Simulation summary

HfO2 on InGaZn4O7 (both amorphous), In atom (bonded to 6 O at 2.12 to 2.25 Å; 4.1 Å from the defect's centre; 4.1 Å into the amorphous InGaZn4O7 from the interface) at a Zn vacancy with added H (charge -1; 1.4 Å into the amorphous InGaZn4O7 from the interface) in a stack by r²SCAN ΔSCF on HSE06 geometries (remark: atoms' shifts narrowly missed their lab check; one small model of the interface; includes a wider rearrangement of the stack; the passivant doesn't stay bonded at the defect) => change in the same atom's In 3d binding energy on introducing the defect -0.58 eV
amorphous In-Zn oxide (In:Zn = 1:3), In atom (with a share of the trapped electrons; neighbours O at 2.15, 2.15, 2.23 and 2.34 Å; nearest metal Zn at 2.70 Å; 2.08 Å from the defect) at an O vacancy (charge 0; the missing O was bonded to 2 In and 1 Zn; nearest metals Zn at 1.2 Å, In at 1.9 Å, In at 2.1 Å, Zn at 3.2 Å and Zn at 3.4 Å) by r²SCAN ΔSCF (remark: not checked against measurements; a learned potential made the glass) => In 3d core-level shift (CLS) from the mean In binding energy in the pristine film -0.16 eV
amorphous mixed oxide of indium, gallium and zinc in the atomic proportions 3:2:1, In atom (neighbours O at 2.05, 2.22, 2.24, 2.38 and 2.42 Å; H at 1.80 Å; nearest metal Zn at 2.86 Å; 1.8 Å from the defect) at interstitial H (charge -1; as H on metal; nearest metals In at 1.8 Å, Ga at 2.4 Å, Ga at 2.9 Å, In at 2.9 Å and Zn at 3.0 Å) by r²SCAN ΔSCF (remark: not checked against measurements; a learned potential made the glass; usually not the lowest form at this charge; without the cell's charged background, about 0.2 eV higher per unit of positive charge) => In 3d core-level shift (CLS) from the mean In binding energy in the pristine film 0.09 eV
amorphous mixed oxide of indium, gallium and zinc in the atomic proportions 10:1:1, In atom (with a share of the trapped electrons; neighbours O at 2.15, 2.16, 2.17 and 2.39 Å; nearest metal In at 2.96 Å; 2.18 Å from the defect) at an O vacancy holding one H (charge -1; as H on metal; the missing O was bonded to 3 In; nearest metals In at 1.8 Å, In at 2.2 Å, In at 2.2 Å, In at 2.9 Å and In at 3.6 Å) by LAK ΔSCF on r²SCAN geometries (remark: not checked against measurements; a learned potential made the glass; it may ionize in a larger cell; metals trap two of the electrons, and in HSE06 such forms are almost never as stable as charge +1; without the cell's charged background, about 0.2 eV higher per unit of positive charge) => In 3d core-level shift (CLS) from the mean In binding energy in the pristine film -0.56 eV
amorphous mixed oxide of indium, gallium and zinc in the atomic proportions 1:2:1, In atom (with a share of the trapped electrons; neighbours O at 2.12 and 2.40 Å; nearest metal Zn at 3.06 Å; 2.96 Å from the defect) at interstitial H (charge -1; as a hydroxyl; nearest metals Ga at 2.4 Å, Zn at 2.6 Å, In at 3.0 Å, Ga at 3.1 Å and Ga at 3.5 Å) by HSE06 ΔSCF on r²SCAN geometries (remark: not checked against measurements; a learned potential made the glass; it may ionize in a larger cell; metals trap two of the electrons, and in HSE06 such forms are almost never as stable as charge +1; without the cell's charged background, about 0.2 eV higher per unit of positive charge) => In 3d core-level shift (CLS) from the mean In binding energy in the pristine film -0.75 eV
amorphous In-Ga-Zn oxide (In:Ga:Zn = 2:3:1), In atom (neighbours O at 2.01, 2.06, 2.08, 2.16 and 2.58 Å; nearest metal Zn at 2.79 Å), defect-free, quenched sample 8 by HSE06 ΔSCF on r²SCAN geometries (remark: not checked against measurements; a learned potential made the glass) => In 3d core-level shift (CLS) from the mean In binding energy in the pristine film -0.07 eV
amorphous In-Ga mixed oxide with a molar In-to-Ga ratio of 3:1, In atom (with a share of the trapped electrons; neighbours O at 2.15, 2.15, 2.20, 2.28 and 2.33 Å; nearest metal In at 2.96 Å; 3.13 Å from the defect) at interstitial H (charge -1; as a hydroxyl; nearest metals Ga at 2.4 Å, In at 2.6 Å, In at 2.7 Å, In at 2.8 Å and In at 2.9 Å) by LAK ΔSCF on r²SCAN geometries (remark: not checked against measurements; a learned potential made the glass; metals trap two of the electrons, and in HSE06 such forms are almost never as stable as charge +1; includes a lasting rearrangement of the glass; without the cell's charged background, about 0.2 eV higher per unit of positive charge) => In 3d core-level shift (CLS) from the mean In binding energy in the pristine film -0.55 eV
amorphous In-Ga-Zn oxide (In:Ga:Zn = 4:1:1), In atom (with a share of the trapped electrons; neighbours O at 2.05, 2.19, 2.28 and 2.47 Å; nearest metal In at 2.89 Å; 5.79 Å from the defect) at interstitial H (charge -1; as a hydroxyl; nearest metals In at 2.6 Å, In at 2.7 Å, In at 2.8 Å, Zn at 3.2 Å and In at 3.2 Å) by r²SCAN ΔSCF (remark: not checked against measurements; a learned potential made the glass; it may ionize in a larger cell; metals trap two of the electrons, and in HSE06 such forms are almost never as stable as charge +1; without the cell's charged background, about 0.2 eV higher per unit of positive charge) => In 3d core-level shift (CLS) from the mean In binding energy in the pristine film -0.68 eV